compound, symmetry, theory, remark, alloy formation enthalpy from the Pmm2 parent compounds Si₂GeSn and Pb₂GeSn [meV/atom]
PbSiGeSn, Pmm2, revTPSS, doubtful: it includes the strain energy of another functional's geometry, 87.95